orthorhombic Au5Al3 (Cmmm)
functional: PET-OMat-S (machine-learned potential)
remark: doubtful: it relaxed to a cell whose proportions differ from the given one's by over 8%
energy of formation: -0.28 eV/atom